compound & symmetry & theory & volumetric mass density [g/cm³] & signed distance to the hull of all other phases (positive above) [meV/atom] & cohesive energy per atom [eV per atom] & DOS(E$_F$) [per eV per atom] \\
\hline
La$_3$Co$_4$Si$_2$B$_2$Br & P4/mmm & r²SCAN & 6.40 & 56 & 5.18 & 0.55 \\